* ErIrP(101) surface (I41md, No. 109): r²SCAN surface energy 1.57 J/m2
* LiPbInO4(001) surface (P4322, No. 95): r2SCAN+rVV10 surface energy 1.01 J/m2
* ErPt5(21-30) surface (P6/mmm, No. 191): r²SCAN surface energy 1.66 J/m2
* keatite silicon(IV) oxide(113) surface: r²SCAN (remark: may be polar) surface energy 1.90 J/m2; vs measured: SiO2 (phase not stated): mean surface energy = 0.287 J/m²
* Mg16Hf7MoO32(001) surface (C2/m, No. 12): r²SCAN surface energy 0.83 J/m2
* CaNi5B2(103) surface (Immm, No. 71), non-spin-polarized: r²SCAN surface energy 1.83 J/m2
* Ag2ZnGeS4(230) surface (Pmn21, No. 31): r2SCAN+rVV10 surface energy 0.47 J/m2
* NiAs-type nickel bismuthide(21-30) surface, non-spin-polarized: r²SCAN surface energy 0.71 J/m2